DFT results

Rh$_{3}$YH$_{6}$ [R32] by r2SCAN -> d$_{NN}$(Rh–H) 1.76 Å, d$_{NN}$(Y–H) 2.36 Å
PtCuAu2 [P4mm] by r2SCAN -> d$_{NN}$(Pt–Cu) 2.60 Å, d$_{NN}$(Cu–Au) 2.68 Å, shortest Au–Au distance 2.86 Å
Cd$_2$ScNbO$_6$ [P2$_1$/c, No. 14] by r2SCAN -> d$_{NN}$(Nb–O) 1.99 Å, d$_{NN}$(Sc–O) 2.09 Å, d$_{NN}$(Cd–O) 2.26 Å
SiSCl [P-1] by r2SCAN+rVV10 -> d$_{NN}$(Si–Cl) 2.04 Å, d$_{NN}$(Si–S) 2.14 Å
C$_{17}$H$_{15}$N$_{7}$O [P-1] by r2SCAN+rVV10 -> d$_{NN}$(H–N) 1.02 Å, d$_{NN}$(C–H) 1.08 Å, d$_{NN}$(C–N) 1.16 Å, d$_{NN}$(C–O) 1.23 Å
UNa$_{3}$Te$_{4}$ [P2/c] by r2SCAN+rVV10 -> d$_{NN}$(U–Te) 2.92 Å, d$_{NN}$(Na–Te) 3.11 Å
UMgLi$_{2}$S$_{4}$ [P2/m] by r2SCAN -> d$_{NN}$(Mg–S) 2.63 Å, d$_{NN}$(U–S) 2.64 Å, d$_{NN}$(Li–S) 2.65 Å
Sn$_{4}$AgPt$_{3}$Y$_{2}$ [P-4m2] by r2SCAN -> d$_{NN}$(Pt–Sn) 2.57 Å, d$_{NN}$(Ag–Sn) 2.69 Å, d$_{NN}$(Y–Sn) 3.34 Å
Co$_{3}$(C$_{4}$O$_{4}$)$_{2}$(OH)$_{2}$ [C2/m] by r2SCAN -> d$_{NN}$(H–O) 0.96 Å, d$_{NN}$(C–O) 1.24 Å, d$_{NN}$(Co–O) 2.02 Å
SnCrRbTe$_{3}$ [P2$_{1}$/m] by r2SCAN+rVV10 -> d$_{NN}$(Cr–Te) 2.71 Å, d$_{NN}$(Sn–Te) 2.82 Å, d$_{NN}$(Rb–Te) 3.61 Å
SnCo$_{2}$Zr$_{6}$ [Immm] by r2SCAN -> shortest Co–Co distance 2.51 Å, d$_{NN}$(Zr–Co) 2.57 Å, d$_{NN}$(Co–Sn) 2.92 Å, d$_{NN}$(Zr–Sn) 2.95 Å
K2SrInCl5 [Cmc21] by r2SCAN+rVV10 -> d$_{NN}$(In–Cl) 2.81 Å, d$_{NN}$(Sr–Cl) 2.84 Å, d$_{NN}$(K–Cl) 3.02 Å
TiOSCl6 [P-1] by r2SCAN+U+rVV10 -> d$_{NN}$(O–S) 1.47 Å, d$_{NN}$(S–Cl) 2.05 Å, d$_{NN}$(Ti–Cl) 2.20 Å
VCrSe$_{3}$ [R-3] by r2SCAN -> d$_{NN}$(Cr–Se) 2.53 Å, d$_{NN}$(V–Se) 2.54 Å
C$_{11}$H$_{11}$ClN$_{4}$O$_{2}$ [Cc] by r2SCAN+rVV10 -> d$_{NN}$(H–N) 1.02 Å, d$_{NN}$(C–H) 1.08 Å, d$_{NN}$(C–O) 1.22 Å, d$_{NN}$(C–N) 1.30 Å, shortest C–C distance 1.38 Å, d$_{NN}$(C–Cl) 1.74 Å
RhBa$_{2}$C$_{2}$ [P-3m1] by r2SCAN -> shortest C–C distance 1.30 Å, d$_{NN}$(Rh–C) 2.01 Å, d$_{NN}$(Ba–C) 2.98 Å
Sr$_{2}$LiNaBr$_{6}$ [R3] by r2SCAN+rVV10 -> d$_{NN}$(Li–Br) 2.72 Å, d$_{NN}$(Na–Br) 2.86 Å, d$_{NN}$(Sr–Br) 3.01 Å
Sc2IrGa2 [P4/mbm] by r2SCAN -> shortest Ga–Ga distance 2.48 Å, d$_{NN}$(Ir–Ga) 2.61 Å, d$_{NN}$(Sc–Ga) 2.67 Å
SnFeLa [P4/nmm] by r2SCAN -> d$_{NN}$(Fe–Sn) 2.75 Å, d$_{NN}$(La–Fe) 3.16 Å
CrRh4CuIn2 [P4/mmm] by r2SCAN -> d$_{NN}$(Cr–Rh) 2.68 Å, d$_{NN}$(Rh–In) 2.68 Å, d$_{NN}$(Rh–Cu) 2.69 Å
NbMo14Cr [P4/mmm] by r2SCAN -> d$_{NN}$(Mo–Cr) 2.70 Å, shortest Mo–Mo distance 2.70 Å, d$_{NN}$(Nb–Mo) 2.74 Å
Zn$_{3}$La$_{4}$Si [P4/mmm] by r2SCAN -> d$_{NN}$(La–Si) 3.14 Å, d$_{NN}$(La–Zn) 3.25 Å
RaIF [P4/nmm] by r2SCAN+rVV10 -> d$_{NN}$(Ra–F) 2.76 Å, d$_{NN}$(I–F) 3.65 Å
SrLaAuSe2S [Cmcm] by r2SCAN+rVV10 -> d$_{NN}$(Au–S) 2.59 Å, d$_{NN}$(Au–Se) 2.61 Å, d$_{NN}$(La–S) 2.92 Å, d$_{NN}$(Sr–S) 3.01 Å
MoNi12Sn3 [P4/mmm] by r2SCAN -> d$_{NN}$(Mo–Ni) 2.51 Å, shortest Ni–Ni distance 2.51 Å, d$_{NN}$(Ni–Sn) 2.59 Å
PuCuCl$_{6}$ [C2/m] by r2SCAN+rVV10 -> d$_{NN}$(Cu–Cl) 2.31 Å, d$_{NN}$(Pu–Cl) 2.53 Å
Cr$_{2}$InTl$_{3}$Se$_{6}$ [C2/m] by r2SCAN+rVV10 -> d$_{NN}$(Cr–Se) 2.57 Å, d$_{NN}$(In–Se) 2.72 Å, d$_{NN}$(Tl–Se) 3.19 Å
In$_{2}$CoSc$_{6}$ [P-62m] by r2SCAN -> d$_{NN}$(Sc–Co) 2.62 Å, d$_{NN}$(Sc–In) 3.06 Å
Zn$_{8}$Ag$_{4}$Ge [Pmm2] by r2SCAN -> d$_{NN}$(Zn–Ge) 2.44 Å, d$_{NN}$(Ag–Zn) 2.72 Å, shortest Zn–Zn distance 2.74 Å
Fe$_{2}$Hf$_{4}$AsP [Pm] by r2SCAN -> d$_{NN}$(Fe–P) 2.34 Å, d$_{NN}$(Fe–As) 2.41 Å, d$_{NN}$(Hf–Fe) 2.62 Å
Sc$_{4}$Y$_{2}$Te$_{9}$ [P-3c1] by r2SCAN+rVV10 -> d$_{NN}$(Sc–Te) 2.90 Å, d$_{NN}$(Y–Te) 3.02 Å
PtCrZr$_{2}$ [P4/mmm] by r2SCAN -> d$_{NN}$(Zr–Cr) 2.82 Å, d$_{NN}$(Zr–Pt) 2.88 Å